[MS0] ScLuH₂Br₄ (space group P-6m2), (1,1) superlattice (remark: doubtful): mean electron effective mass = 6.82 m_e